First-principles data

At the rev-vdW-DF2 level, SiCl3OCH3 adsorbed on Si-terminated ZrSi2(021) (axes c < a < b) (remark: an adsorbed state has a lower form, perhaps behind a barrier) shows a C-H bond length of the adsorbed species of 1.10 Å, a C-O bond length of the adsorbed species of 1.44 Å, an O-Si bond length of the adsorbed species of 1.62 Å and a longest intra-adsorbate Si-Cl bond length of 2.05 Å.

According to rev-vdW-DF2, a SiH3CH3 adsorbate on Si-terminated NbSi2(10-12) bearing 5.2 I atoms nm⁻² (A = 1.53 nm²) (remark: the surface itself rearranges; an adsorbed state may be short-lived) has a C-H bond length of the adsorbed species of 1.10 Å, a C-Si bond length of the adsorbed species of 1.87 Å and a longest intra-adsorbate Si-H bond length of 1.50 Å.

According to rev-vdW-DF2, SiH3CH3 on Ni/Si-terminated NiSi(111) with preadsorbed acac (1.9 nm⁻²) (1.54 nm² cell, acac: acetylacetonate) has a C-H bond length of the adsorbed species of 1.10 Å, a C-Si bond length of the adsorbed species of 1.88 Å and a longest intra-adsorbate Si-H bond length of 1.50 Å.

According to rev-vdW-DF2, a SiH3CH3 adsorbate on Si-terminated Mo3Si(110) bearing 11.1 C atoms nm⁻² (A = 1.35 nm²) (remark: the surface itself rearranges; the layer rearranges into a lower form than its reference; an adsorbed state may be short-lived; it may split as it lands; the layer has a lower arrangement that the search missed; may include a further rebuilding of the surface) has a C-H bond length of the adsorbed species of 1.10 Å, a C-Si bond length of the adsorbed species of 1.87 Å and a longest intra-adsorbate Si-H bond length of 1.53 Å.

At the rev-vdW-DF2 level, Ru(cyclo[CH2CHCHCHCHCH])(C6H6) adsorbed on Al/Ru-terminated RuAl(110) (remark: an adsorbate's ring lies on the surface, and has nearly left its metal) shows a C-H bond length of the adsorbed species of 1.14 Å and a maximum C-C bond length within the adsorbate of 1.54 Å.